The band of the antisymmetric C-H stretch of CH3 bonded to N (the lower in wavenumber of 2 such; 4 modes per cell) at the reacting site after the step O-H* + Hf(NEtMe)4 → O-Hf(NEtMe)3* + HNEtMe on Si(100)-(2×1):H,OH (one of each per dimer, OH at the same end of every dimer in a row) (in-plane cell area of 1.2 nm²) was studied in rev-vdW-DF2 (remark: the product may have lower forms), where its harmonic wavenumber (intensity-weighted mean) equals 2910 cm-1.
Within HSE06 at r2SCAN's lattice, N on O's site next to Si on Ga's site in InGaZnO4 (P2/m) (Ga and Zn ordered in rows, charge +1, C1 symmetry, local vibrational mode: the highest of 4, mainly a stretch of O-Si) (remark: its lab check passed, but had no case like this) is found to have a harmonic wavenumber of 897 cm-1.
B replacing Si paired with C replacing N (B_Si–C_N) in beta-silicon nitride (charge +1, C1 symmetry, local vibrational mode: the 3rd highest of 3, in a phonon gap) was studied in RPBE at r2SCAN's lattice (remark: its lab check passed, but had no case like this), where its harmonic wavenumber equals 818 cm-1.
Within HSE06 at r2SCAN's lattice, Ba replacing Hf paired with a H interstitial (Ba_Hf–H_i) in m-hafnium oxide (charge -1, C1 symmetry, local vibrational mode: the 2nd highest of 2, a bend or wag of H across its bond to O) is found to have a harmonic wavenumber of 1021 cm-1.
The band of the N-H stretch of NH2 bonded to Hf and Si (the lower in wavenumber of 2 such; one mode per cell) at the reacting site after the step N-H* + HfCl4 → N-HfCl3* + HCl on α-cristobalite SiO2(101) with 4.9 NH2 per nm² (1.6 nm² cell) was studied in r2SCAN+rVV10 (remark: such values missed their lab check in r2SCAN+rVV10; one of several forms of this termination; the product may have lower forms), where its harmonic wavenumber equals 3381 cm-1, its anharmonic wavenumber (Morse estimate) equals 3215 cm-1 and its harmonic wavenumber with D in place of H equals 2456 cm-1.
Within HSE06 at r2SCAN's lattice, Ga replacing Si paired with an O interstitial (Ga_Si–O_i) in 4H-silicon carbide (4H polytype, charge +1, Cs symmetry, local vibrational mode: the 2nd highest of 3, mostly of atoms other than the defect's O) (remark: may lie within the host's longitudinal optical band) is found to have a harmonic wavenumber of 984 cm-1.
Sc on Ga's site next to interstitial H in wurtzite GaN (P63mc) (charge +1, Cs symmetry, local vibrational mode: the highest of 5, mainly a stretch of N-H) was studied in HSE06 at r2SCAN's lattice, where its harmonic wavenumber equals 3372 cm-1.
Within ωB97X-D3(BJ), gaseous RhClBr⁺ (triplet, cation of: bromochlororhodium) (remark: a ground state's spin is unsure) is found to have a harmonic wavenumber (mode 1 of 3 in ascending order) of 128 cm-1, a harmonic wavenumber (mode 2 of 3 in ascending order) of 347 cm-1 and a harmonic wavenumber (mode 3 of 3 in ascending order) of 472 cm-1.
Within PBEsol, the band of the bend of OH bonded to three Al (the lower in wavenumber of 2 such; 7 modes per cell) on OH-terminated α-Al2O3(0001) with 5.1 terminal OH nm⁻² and 5.1 bridging OH nm⁻² (in-plane cell area of 1.4 nm²) (remark: such values missed their lab check in r2SCAN+rVV10) is found to have a harmonic wavenumber (intensity-weighted mean) of 648 cm-1.